Simulation summary

rhombohedral Bi1 Sb1 Se1 Te2 in R3m, No. 160, 2D sheet, number of layers: 2
functional: DFT-LDA
calculated lowest direct bandgap: 0.434 eV